DFT results

Calculations on gaseous BBr2⁻ (singlet, anion of: boron dibromide) with ωB97X-D3(BJ) yield a zero point energy (ZPE) of 0.063 eV.

With transition-state theory on r2SCAN+rVV10 (no better than guessing on published processes), we obtain for the initial uptake of MoCl5 with no inhibitor on bare Mo(110) versus bare amorphous HfO2 (precursor at 10 Pa) (remark: this method missed its lab check on sticking probabilities; first steps on ideal surfaces, not a film's selectivity; one patch of a glass that a learned potential made; this approach missed its lab check on selectivity; uptake on Mo(110) may be too high; uptake on bare HfO2 may be too high) a log10 of the uptake rate on Mo(110) over that on bare HfO2 (250 °C) of 0.0, a log10 of the uptake rate on Mo(110) over that on bare HfO2 (400 °C) of 0.0 and a log10 of the uptake rate on Mo(110) over that on bare HfO2 (550 °C) of 0.0.

Calculations on an oxygen-site vacancy in HfO$_{2}$ (hafnia) (Pca2$_{1}$) (on the O site with 4 Hf neighbours at a mean 2.18 Å, net spin 1 μB at charge -1 and 0 μB at charge -2) with r2SCAN (remark: this method missed its lab check) yield a (-1/-2) charge transition level above the VBM of 4.71 eV and a (-1/-2) charge transition level below the CBM of 0.23 eV.

With HSE06 on r2SCAN geometries, we obtain for the 12 In atoms in amorphous InGaZnO_x (In/Ga/Zn molar ratio 1/1/4) (defect-free, quenched sample 2) (remark: such values missed their lab check, which had only other elements; a learned potential made the glass) a ¹¹⁵In C_Q magnitude averaged over all sites of 199 MHz, a mean abs(C_Q) of ¹¹⁵In (5 sites, In–O CN = 5) of 223 MHz and a mean abs(C_Q) of ¹¹⁵In (7 sites, In–O CN = 6) of 182 MHz.

With HSE06, we obtain for interstitial F in a stack of amorphous SiO2 between TiN(001) electrodes with 1.7 more O per nm² (2.0 Å from the electrode's outer plane at interface 1, 8.6×10¹³ per cm²) (remark: one site in one model; not checked against measurements) a defect formation energy, E$_{F}$ set by the metal electrode, μ from the total energy of the F$_{2}$ molecule of -4.65 eV.

Calculations on the gas-phase dissociation Zn(EtCp)⁺ → Zn⁺ + EtCp with ωB97M-V//ωB97X-D3(BJ) (remark: not checked against measurements) yield a dissociation energy at 0 K of 2.69 eV.

With r2SCAN ΔSCF on r2SCAN+rVV10 geometries, we obtain for a Hf atom (in Cl3Hf; bonded to 3 Cl, and to 3 O of the surface) of the adsorbed product of the step HfCl4 → HfCl3* + Cl* on pristine rutile SnO$_{2}$(110) (coverage 0.78 per nm²) (remark: not checked against measurements; the product may have lower forms; less sure for a transition metal in a compound) a ΔE$_{B}$(Hf 4f7/2) relative to Hf bound to 4 Cl in HfCl$_{4}$(g) of -0.72 eV, an initial-state contribution to the hafnium 4f7/2 chemical shift from hafnium with 4 bonded chlorine neighbours in HfCl$_{4}$ vapour of 0.52 eV and an electronic relaxation part of the hafnium 4f7/2 XPS shift, referenced to Hf attached to 4 Cl in HfCl$_{4}$ vapour of -1.24 eV.

Calculations on the gas-phase ion-pair formation e⁻ + AcOMe → CH3OC(O)CH2⁺ (rearranged) + H⁻ + e⁻ (parent molecule: methyl acetate) with PBE0-D3(BJ)//ωB97X-D3(BJ) (remark: not checked against measurements) yield a thermochemical threshold at 0 K of 11.91 eV.

With ωB97X-D3(BJ), we obtain for the exit-channel complex of the protolysis Rh(CH$_{2}$CHCH$_{2}$)(CO)$_{2}$(g) + HCOOH(g) → Rh(HCOO)(CO)$_{2}$(g) + CH$_{3}$CHCH$_{2}$(g) (singlet) a H–C separation for the bond created by the reaction of 1.10 angstrom and a Mayer bond order of the H–C bond formed in the reaction of 0.96.

Calculations on dissociation of adsorbed SiCl$_{3}$F into adsorbed SiCl$_{2}$F and an adsorbed Cl atom on Si-terminated PtSi(011) (axes b < a < c) with harmonic transition-state theory on r2SCAN+rVV10//rev-vdW-DF2 (remark: the same calculation in rev-vdW-DF2 missed its lab check on barriers) yield a log10 k$_{f}$(200 °C) in s⁻¹ of 7.7, a log10 k$_{f}$(300 °C) in s⁻¹ of 8.5, a log10 k$_{f}$(400 °C) in s⁻¹ of 9.0, a log10 of the site-normalized backward rate constant in s⁻¹ at unit coverages, 300 °C of -5.5 and a log10 of the reaction probability per gas-surface collision at 300 °C of -4.3.

Calculations on hexagonal close-packed osmium ((10-11) top surface, current along [-12-10], single crystal with fully diffuse surfaces) with r2SCAN + a Boltzmann size-effect model (remark: not checked against measurements) yield a resistivity of a 5 nm wide square wire at 295 K of 17.5 μΩ·cm, a resistivity of a 10 nm wide square wire at 295 K of 13.2 μΩ·cm and a resistivity of a 20 nm wide square wire at 295 K of 10.8 μΩ·cm.

With ωB97M-V//ωB97X-D3(BJ), we obtain for gaseous As(tBu)Cl2 (name: (tert-butyl)dichloroarsine) a vertical ionization potential of 9.31 eV.